Computed values

formula; symmetry; functional; energy of formation [eV per atom]
NaCuZn3Te4 (sodium copper zinc telluride); P6_3mc; HSE06+D3; -0.50